Simulation summary

Q: What does SOGGA give for orthorhombic Nb2H (space group No. 21) (remark: without LO-TO splitting)?
A: The highest optical phonon frequency at Γ is 1454 1/cm.

Q: What does PET-MAD-S 1.6 (machine-learned potential) give for monoclinic RbAgF5 (space group No. 12) (remark: without LO-TO splitting)?
A: The highest optical phonon frequency at Γ is 599 1/cm.

Task: estimate the r²SCAN result for hexagonal V4SiC2P (space group No. 187).
Answer: DOS near E_F (about ±0.2 eV) 0.526 states/eV per atom

Task: estimate the mTASK result for orthorhombic ordered Sr0.5Ca0.5ZrO3 (space group No. 44) (remark: doubtful).
Answer: hole effective mass m_h* harmonically averaged over directions 0.873 m_0

Q: What does GW (G₀W₀@PBEsol) give for trigonal CaSnF6 (space group No. 149)?
A: The calculated bandgap is 9.69 eV.

Task: estimate the PBEsol result for trigonal ordered InP0.5As0.25Sb0.25 (space group No. 156) (ε_biax = -2% in the (0001) plane).
Answer: strain energy E_s 8.423 meV per atom and average of the two in-plane principal stresses (tension taken as positive) -2.420 GPa

Q: What does HSE06 give for BeCuGaSe3 (space group Cm)?
A: The calculated lowest direct band-gap energy E_dir is 1.790 eV.

Task: estimate the PBEsol result for orthorhombic CaF2 (calcium difluoride) (space group No. 58).
Answer: minimum optical phonon frequency ω_min at the Γ point (imaginary modes negative) 51.12 1/cm